Compound  Space group  Functional  Result
monoclinic Au$_6$Ge$_2$In  C2/m  r2SCAN  interband ε2 (3 eV) 8.5; interband ε2 (5 eV) 4.8
orthorhombic AsGePd$_2$  Pmc2$_1$  r2SCAN  states at the Fermi level 0.43 per eV per atom
orthorhombic AlRh$_2$  Cmcm  r2SCAN  permittivity at 633 nm (ε1) -10; permittivity at 633 nm (ε2) 22
monoclinic AgCl$_4$IRb$_2$  C2/c  r²SCAN+rVV10  electrons per atom (filled shells, Rb 4p) 6.0; band centre from the valence band top (filled shells, Rb 4p) -9.54 eV; electrons per atom (filled shells, Ag 4d) 9.8; band centre from the valence band top (filled shells, Ag 4d) -1.73 eV; electrons per atom (filled shells, I 5p) 4.8; band centre from the valence band top (filled shells, I 5p) -1.30 eV
CuHg2GaS4  I-4  r2SCAN  electron density of states mass 0.049 m_e; effective density of conduction states at 300 K 2.7e+17 per cm³; distance to the next conduction band 2.08 eV; hole mass 0.95 m_e; hole density of states mass 2.0 m_e; effective density of valence states at 300 K 6.9e+19 per cm³
monoclinic Cl$_9$Cu$_2$K$_3$Pu  C2/m  r²SCAN+rVV10  sizes of spin moments (with spin-orbit coupling, Cu) 0.25 μB; sizes of spin moments (with spin-orbit coupling, Pu) 4.26 μB; net spin moment (with spin-orbit coupling) 3.87 μB per formula unit
K2SrP2O7  P21/c  r2SCAN  mean Bader basin volume (K) 19.8 Å³; mean Bader basin volume (Sr) 17.4 Å³; mean Bader basin volume (P) 2.9 Å³; mean Bader basin volume (O) 17.4 Å³
Pb3O(BO3)F  Pbcm  r²SCAN+rVV10  shear modulus 15.9 GPa; Young's modulus 42.6 GPa; Poisson ratio 0.34; density 8.16 g/cm³; hydrostatic bulk modulus 41.8 GPa; universal anisotropy index 0.44
BaCdO2  Pnma  r2SCAN  mean Bader charge (Ba) 1.52 e; mean Bader charge (Cd) 1.14 e; mean Bader charge (O) -1.33 e
Ca4MnO5  I4/m  r²SCAN+U  electron density of states mass 1.7 m_e; effective density of conduction states at 300 K 5.5e+19 per cm³; distance to the next conduction band of its spin 0.00 eV; hole mass 49 m_e; hole density of states mass 23 m_e; effective density of valence states at 300 K 2.7e+21 per cm³
monoclinic C$_4$H$_6$CdO$_2$S$_4$  C2/c  r²SCAN+rVV10 shifted to the HSE06 gap  onset of direct absorption at 1 per μm 3.55 eV; theoretical onset above band gap 0.18 eV; onset of direct absorption at 10 per μm 4.22 eV; direct absorption at 589 nm 0.00 per μm; efficiency of an ideal solar cell 0.5 μm thick by direct absorption 1.1 %
tetragonal CrIn$_5$Zr  P4/mmm  r2SCAN  field gradient Vzz (Zr) -1.39 ×10²¹ V/m²; field gradient's asymmetry (Zr) 0.00; quadrupole coupling size (Zr) 5.94 MHz; highest NQR line (Zr) 1.78 MHz; field gradient Vzz (Cr) 0.31 ×10²¹ V/m²; field gradient's asymmetry (Cr) 0.00
monoclinic Cs3PrTm2Se6  No. 12  r²SCAN+rVV10  electron mass (at 2° from the normal to the ab plane) 0.57 m_e; electron mass (across that direction) 0.44 m_e
tetragonal Cu$_4$GaPt$_5$  P4/mmm  r2SCAN  theoretical band gap with spin-orbit coupling 0.00 eV
orthorhombic CrIr$_2$Mn  Pmm2  r2SCAN  magnetic moment 0.00 μB/atom
hexagonal Ce$_2$In  P6$_3$/mmc  r2SCAN  magnetisation 0.39 T; spin polarisation at Fermi level 69 %
rhombohedral AlInZn$_2$  R$\bar{3}$m  r2SCAN  electrons per atom (filled shells, Al 3p) 2.7; band centre from the Fermi level (filled shells, Al 3p) -3.93 eV
orthorhombic Fe$_{14}$GeW  Cmmm  r2SCAN  states at the Fermi level per eV per atom of its element (W 5d) 0.74; states at the Fermi level per eV per atom of its element (Fe 3d) 0.53; states at the Fermi level per eV per atom of its element (Ge 4s) 0.061; states at the Fermi level per eV per atom of its element (Ge 4p) 0.15
Sr3LaV2O8  Amm2  r²SCAN+U  elastic constant (C11) 252 GPa; elastic constant (C12) 86.5 GPa; elastic constant (C13) 90.3 GPa; elastic constant (C22) 255 GPa; elastic constant (C23) 88.1 GPa; elastic constant (C33) 257 GPa
tetragonal Cs$_2$F$_5$KOV  I4mm  HSE06  theoretical band gap 4.17 eV
Ca2PtSi3  Fmmm  r2SCAN  interband ε2 (3 eV) 11; interband ε2 (5 eV) 5.9
orthorhombic Ga$_4$Y  Imma  r2SCAN  mean Bader charge (Y) 1.55 e; mean Bader charge (Ga) -0.39 e
orthorhombic CsFe$_4$KS$_6$  Amm2  r2SCAN  electron mass (along a) 14 m_e; electron mass (along b) 20 m_e; electron mass (along c) 28 m_e
monoclinic AuBaLiS$_2$  P2/c  r²SCAN+rVV10  quadrupole coupling size (Ba) 33.9 MHz; highest NQR line (Ba) 17.0 MHz; field gradient Vzz (S) 9.65 ×10²¹ V/m²; field gradient's asymmetry (S) 0.01; quadrupole coupling size (S) 16.2 MHz; highest NQR line (S) 8.09 MHz